HSE06 predicts that monoclinic MnBaNaCl₆ (space group C2) has a sizes of the largest moments within atomic spheres (Mn) of 3.75 μB. HSE06 gives tetragonal CrCs₂Cl₂F₄ (space group I4/mmm) a theoretical band gap of 2.39 eV. r2SCAN predicts that monoclinic Ni₂Ca₃Ge₄ (space group C2/m) has a permittivity at 633 nm (ε1) of 0.62 and a permittivity at 633 nm (ε2) of 13. r2SCAN gives orthorhombic PdCaGe₂ (space group Cmcm) a nearest neighbours (Pd–Ge) of 2.46 Å and a nearest neighbours (Ca–Pd) of 3.20 Å. r2SCAN predicts that B19 IrW has an elastic constant (C44) of 161 GPa, an elastic constant (C55) of 172 GPa and an elastic constant (C66) of 194 GPa. r2SCAN gives triclinic Al₆YSi₁₈O₂N₃₀ (space group P1) an elastic constant (C11) of 381 GPa, an elastic constant (C12) of 131 GPa, an elastic constant (C13) of 124 GPa, an elastic constant (C22) of 384 GPa, an elastic constant (C23) of 120 GPa and an elastic constant (C33) of 407 GPa. r2SCAN+U gives monoclinic NpSc₂NiO₈ (space group C2/m) an electrons per atom (filled shells, Ni 3d) of 8.0, a band centre from the valence band top (filled shells, Ni 3d) of -3.60 eV, an electrons per atom (filled shells, Sc 3d) of 1.1, a band centre from the valence band top (filled shells, Sc 3d) of -2.63 eV, an electrons per atom (filled shells, Np 6d) of 1.7 and a band centre from the valence band top (filled shells, Np 6d) of -4.23 eV. r2SCAN+rVV10 predicts that monoclinic MnKRbSe₂S (space group C2/m) has a hole mass (along c) of 3.1 m_e and a hole mass (along b) of 11 m_e.